Calculations on Sb substituting for Ga in monoclinic Ga₂O₃ (gallium site having 6 oxygen neighbours, mean distance 2.00 Å, excess of spin-up over spin-down worth 1 μB at charge +1 and 0 μB at charge 0) with DD-r2SCAN (remark: one charge is never the lowest (negative U)) yield a configuration-coordinate difference ΔQ between the q = +1 and q = 0 equilibrium geometries of 2.43 amu^½ Å and a largest shift in atomic position between the relaxed +1 and 0 charge states of 0.24 Å.
Calculations on Ag on Hf's site in HfZrO4 in Pc (net spin 1 μB at charge -2 and 0 μB at charge -3) with DFT-r2SCAN yield a configuration-coordinate difference ΔQ between the q = -2 and q = -3 equilibrium geometries of 1.78 amu^½ Å and a largest shift in atomic position between the relaxed -2 and -3 charge states of 0.15 Å.
Calculations on a complex of C substituting for O and F substituting for O in alpha-quartz SiO₂ (overall spin moment 0 μB when the defect charge is +1, 1 μB when it is 0) with DFT-HSE06 yield a configuration-coordinate difference ΔQ between the q = +1 and q = 0 equilibrium geometries of 2.36 amu^½ Å and a largest shift in atomic position between the relaxed +1 and 0 charge states of 0.22 Å.
Calculations on an As vacancy near the interface of pseudomorphic In0.5Al0.5As on In0.5Ga0.5As(001) (6.6 Å into the In0.5Ga0.5As from interface 1, at a site bonded to 2 Ga + 2 In) with DFT-HSE06 (remark: one site in one model; one charge is only metastable; not converged with the cell's size; this method missed its lab check; includes rebonding) yield a configuration-coordinate difference ΔQ between the +1 and -1 charge states of 12.0 amu^½ Å.